Simulation summary

HSE06 run on ZnInGaS4 (I-4) finished: computed energy gap = 2.86 eV
LDA run on MoSnS4 (I-4) (remark: doubtful: the gap is so narrow that the bands may be crossed or inverted) finished: computed energy gap = 0.12 eV
MS0 run on V2Cr3 (I4/mmm), (110) in-plane biaxial strain of +1% finished: computed energy gap = 0.00 eV
HSE06 run on InGa3P2Sb2 (P3m1), on the lattice of InAl3P2Sb2 finished: computed energy gap = 0.00 eV